DFT results

harmonic transition-state theory on RPBE//rev-vdW-DF2 run on reaction SiCl3N(C(CH3)(NCH3))(CH3)* → Me-amd* + SiCl3* on Sc/Si-terminated ScSi(010) (axes c < a < b), Me-amd: N,N'-dimethylacetamidinate (remark: only an estimate, as no saddle converged; a reactant or product has no intact minimum) finished: log10 of the backward rate constant in site⁻¹ s⁻¹ at 300 °C and unit coverages = -9.4
rev-vdW-DF2 run on N2O on an otherwise clean Pd(111) surface, coverage 0.95 per nm², intact (remark: the same calculation in r2SCAN+rVV10 missed its lab check) finished: adsorption energy (negative if bound) = -0.30 eV
PBEsol ΔSCF on r2SCAN+rVV10 geometries run on hydroxylated monoclinic HfO2 (001) facet with 7.6 μ-OH groups per nm², Cl atom (in AlCl2; bonded to Al, and to Hf of the surface; accepting an H bond from O) of reacted AlCl3 (split into AlCl2 (on Hf and O) and Cl (on Hf)), coverage 0.95 per nm² (remark: not checked against measurements; other products may be lower) finished: Cl 2p3/2 core-level shift (CLS) from the line of Cl bound to Al in gas-phase AlCl3 = -2.52 eV
HSE06//r2SCAN+rVV10 run on bare GaAs(110) following chlorine adsorption, 3.0 × 10¹⁴ cm⁻² Cl added, removal of one surface atom as AsCl3(g), 1.35 nm² cell (remark: not checked against measurements; a rebuilt layer, which a real surface needn't reach; an upper bound) finished: ΔE_removal at the most favorable site found, with any ligands drawn from the surface = 4.19 eV
RPBE//rev-vdW-DF2 run on reaction Al(CH3)3* → Al(CH3)2* + CH3* on Al-terminated θ-CuAl2(001) precovered with 1.1 iPr-amd per nm², 1.83 nm² cell, iPr-amd: N,N'-diisopropylacetamidinate finished: reverse barrier height, Eb,rev, from products at infinite separation on the surface = 0.66 eV, energy of the activated complex relative to the reactant in the gas phase = 0.56 eV
r2SCAN+rVV10 run on layered hexagonal AlN doped with 4.17 cat% Sb, held flat, stress-free, one quasi-random Al46Sb2N48 cell finished: effective coordination of Al atoms = 4.6, mean bond length around Al = 1.951 Å, effective coordination of Sb atoms = 4.9, mean bond length around Sb = 2.198 Å, effective coordination of N atoms = 4.5, mean bond length around N = 1.955 Å
r2SCAN+rVV10 run on Pt(111) surface, no adsorbates or surface termination groups, reaction Et* → CH2=CH2* + H* (ligand's decomposition on a metal; following C2H6 → Et* + H), 1.07 nm² cell (remark: its electronic state is in doubt) finished: transition-state interatomic distance of the C–H bond broken in the reaction = 1.53 Å, minimum possible magnitude of the imaginary frequency at the saddle point = 837 cm^-1
r2SCAN+rVV10 run on one chromium atom adsorbed on the bare (0001) face of β-phase Si3N4 (remark: the adatom is metastable, as it's lower once it enters or rearranges the surface; it lies within the top layers, so is no ordinary adatom; functionals disagree on its spin; the surface is metastable, as it has a lower form) finished: minimum adatom–N distance in the ground-state adsorption geometry = 2.10 Å, adatom z coordinate at its ground-state site, with the clean surface's topmost atom at z = 0 = 0.17 Å, Bader charge at the lowest-energy site = 1.20 e, Hirshfeld spin moment (absolute value) of the adsorbed atom at its global-minimum adsorption site = 3.72 μB
B3LYP-D4/C-PCM run on the aqueous cleavage of the Si-O bond of Si(OH)F2-OSiH3 (a cluster model of SiO2) by HF, 1 further explicit water, etchant at 1 mol/L, associative path (remark: this method missed its lab check) finished: Gibbs energy change at 25 °C on going from the structure at the foot of the ωB97M-V barrier to the one at its top = 60.9 kJ mol⁻¹
r2SCAN meta-GGA run on perfect crystal of fcc Cu, pulled normal to (22-1) at 0 K with the lateral lattice held and no shear, in its smallest cell, which allows no slip, tension positive finished: axial stress at an applied strain of 18% = 22.3 GPa, axial stress at an applied strain of 21% = 22.9 GPa, axial stress at an applied strain of 24% = 23.1 GPa, axial stress at an applied strain of 24.75% = 23.1 GPa, axial stress at an applied strain of 25.5% = 23.0 GPa, axial stress at an applied strain of 27% = 22.9 GPa
r2SCAN meta-GGA run on titanium (P63/mmc), Co_Ti at the (0001) I2 stacking fault (remark: this method probably overstates the magnetism) finished: nearest-neighbor distance of Co on the site nearest the fault plane = 2.855 Å, nearest-neighbor distance of Co far from the fault = 2.624 Å, relaxation volume Ω_rel in the bulk-like region distant from the fault = -6.5 Å^3
TASK run on near-interface Ga_Hf in an a-HfO2/a-In3GaZn2O8 stack, 5.8 Å into the amorphous HfO2 from interface 2, at a site bonded to 6 O (remark: one site in one model; involves a charge at which the stack's own anions bond to each other; the same calculation in HSE06 missed its lab check) finished: effective correlation energy U_eff at charge state 0 = -0.57 eV